rev-vdW-DF2 on r2SCAN+rVV10 geometries gives one Br atom on suspended single-layer 1H-MoS₂ with one upper-face S replaced by O (remark: r2SCAN+rVV10 missed the one such barrier measured; bonds of the sheet break open; new bonds form within the sheet; the atom probably desorbs more easily than it passes; partly strain, at r2SCAN+rVV10's lattice constant) an Eb (from above, from the landing site) of 8.00 eV and a barrier to pass through the sheet from where it lands, from below of 8.13 eV.

r2SCAN+rVV10 predicts that one Co adatom on defective free-standing monolayer 1T-PtSe₂ (one Pt vacancy) (remark: not checked against measurements; the top is a crossing of two electronic states; a trap on the path costs more to leave; from below, a trap on the path costs more to leave; leaving the opening costs more; this method shows no barrier at that structure) has a permeation barrier through the sheet from the upper side, relative to the adsorption site where the atom lands of -0.03 eV.

rev-vdW-DF2 on r2SCAN+rVV10 geometries predicts that one N atom on free-standing graphene with a divacancy rebuilt as three pentagons and three heptagons (remark: r2SCAN+rVV10 missed the one such barrier measured; bonds of the sheet break open; only between two bound sites, not for getting free; leaving the opening costs more; partly strain, at r2SCAN+rVV10's lattice constant) has a sheet-crossing barrier Eb referenced to the landing site of 0.26 eV.

r2SCAN+rVV10 predicts that one Sr atom on unsupported monolayer h-BN with a hole formed by removing one N and its three neighbours, its 6 rim atoms each bonded to one H (remark: not checked against measurements) has an out-of-plane migration barrier through the layer from the landing site of 1.44 eV.

rev-vdW-DF2 on r2SCAN+rVV10 geometries gives one Ta atom on free-standing monolayer 1H-MoS2 with two S vacancies, one in each face and as close as they can be, at 2% biaxial tension (remark: not checked against measurements; leaving the opening costs more) an out-of-plane migration barrier through the layer from the landing site of 2.59 eV.

rev-vdW-DF2 on r2SCAN+rVV10 geometries predicts that one Cl atom on free-standing pristine monolayer 1H-WSe2 (remark: r2SCAN+rVV10 missed the one such barrier measured; bonds of the sheet break open; new bonds form within the sheet; the atom probably desorbs more easily than it passes; partly strain, at r2SCAN+rVV10's lattice constant) has a sheet-crossing barrier Eb referenced to the landing site of 6.47 eV.

RPBE-D3(0) on r2SCAN+rVV10 geometries predicts that a single fluorine atom on a suspended graphene membrane with one six-membered ring removed and the 6 pore-rim atoms replaced by oxygen (remark: r2SCAN+rVV10 missed the one such barrier measured; an electronic state is unsure; partly strain, at r2SCAN+rVV10's lattice constant) has a sheet-crossing barrier Eb referenced to the landing site of 1.44 eV, an E(TS) − E(sheet) − E(free atom) for passage through the sheet of -0.83 eV, a relative energy at the transition state for passing through the sheet (reference ½ F₂) of 0.15 eV and an energy at the highest point of the path through the sheet, relative to an adatom on the pristine sheet of 0.71 eV.

rev-vdW-DF2 on r2SCAN+rVV10 geometries predicts that isolated Ca atom on a suspended pristine 1H-MoSe₂ monolayer (remark: not checked against measurements; assumes that the spin changes freely) has an out-of-plane migration barrier through the layer from the landing site of 3.79 eV.